Calculated properties

DD-r²SCAN gives a hydrogen–carbon defect pair (Hᵢ–C_Si) in β-SiC (most stable geometry for each charge state) (remark: not checked against measurements) a defect relaxation volume for q = 0 of -3.0 Å³, a dE_f/dε for biaxial strain in the (001) plane, tension positive, q = 0 of 58 meV/%, a lowest slope of formation energy vs. tensile strain among defect orientations, uniaxial stress along [110], charge 0 of -55 meV/% and a dE_f/dε for uniaxial stress ∥ [110] (ε > 0 in tension, q = 0, max. over orientations) of 116 meV/%. DFT-r2SCAN predicts that a carbon interstitial (Cᵢ) in AlTi (P4/mmm) (C at its preferred site, with 2 Al and 4 Ti in its coordination shell) (remark: run without spin, though r2SCAN would give the crystal moments; rough, from a coarse k-mesh) has an Ω_rel of 5.6 Å³. DFT-r2SCAN gives a sodium atom occupying a calcium lattice site (NaCa) in fluorite CaF₂ (most stable geometry for each charge state) (remark: not checked against measurements) a charge-state -1 relaxation volume, Fermi level pinned to the valence band edge of 3.6 Å³, a V_rel (q = -1, EF = CBM) of -7.2 Å³, a sensitivity of the defect formation energy to biaxial tensile strain in the (001) plane, charge state -1, electron chemical potential at the VBM of -29 meV/% and a strain sensitivity of the charged-state formation energy at the VBM, q = -1, uniaxial tensile stress along [110], signed per unit tensile strain of -8 meV/%. DFT-HSE06 gives an iron atom occupying a gallium lattice site (FeGa) in ZnGaInO₄ (P2/m) (ordered cation sublattice, most stable configuration taken separately for each charge state) (remark: not checked against measurements) a charge-state +1 relaxation volume, Fermi level pinned to the valence band edge of 0.6 Å³ and a V_rel (q = +1, EF = CBM) of 4.3 Å³. DD-r²SCAN predicts that a vacancy of Ga in zinc-blende GaP (F-43m) (in its lowest form at each charge) (remark: not checked against measurements) has a charge-state -1 relaxation volume, Fermi level pinned to the valence band edge of -8.0 Å³, a V_rel (q = -1, EF = CBM) of -5.2 Å³, a lower bound over defect orientations of the formation energy change per unit tensile biaxial strain in the (001) plane, charge -1, Fermi level at VBM of 19 meV/%, a (dE_f/dε_∥)_max over orientations, (001) biaxial strain, tension positive, q = -1, EF = E_VBM of 68 meV/%, a strain derivative of the defect formation energy for uniaxial stress along [110] (tensile strain positive), charge state -1, EF at the VBM, minimum over defect orientations of -18 meV/% and a max. dE_f/dε over orientations (uniaxial stress ∥ [110], tensile ε > 0, q = -1, EF = E_VBM) of 37 meV/%. RPBE predicts that Cu on Ni's site in Ni (Fm-3m) (remark: this method missed its lab check) has an Ω_rel of 1.0 Å³, a slope of the defect formation energy versus biaxial strain in the (111) plane (tensile positive) of -16 meV/% and a formation energy change per unit tensile strain under [100] uniaxial stress of -3 meV/%. DFT-r2SCAN gives a tantalum atom occupying an aluminum lattice site (TaAl) in L12 ScAl₃ (remark: not checked against measurements) an Ω_rel of 6.9 Å³, a minimum dE_f/dε over defect orientations for biaxial tensile strain in the (001) plane of -89 meV/%, a (dE_f/dε_∥)_max over orientations, (001) biaxial strain, tension positive of -16 meV/%, a minimum ∂E_form/∂ε over orientations, uniaxial tension along [100] with lateral relaxation of -67 meV/% and a strain sensitivity of the defect formation energy under [100] uniaxial tensile stress, signed maximum over orientations of -7 meV/%. DFT-PBEsol predicts that a fluorine interstitial (Fᵢ) in cubic diamond (C) (at the lowest point of the migration energy curve) (remark: depends on the cell's size; a rival form or path lies close; the same calculation in r2SCAN missed its lab check) has a charge-state -1 relaxation volume, Fermi level pinned to the valence band edge of 12.7 Å³ and a V_rel (q = -1, EF = CBM) of 11.9 Å³.